Crystal  Symmetry  System  Method  Mean distance from Sb to its 9 nearest neighbours [Å]
Ba3SrBiSb  Pmmm  m/n superlattice, m = 2, n = 2  GGA-PBE  3.705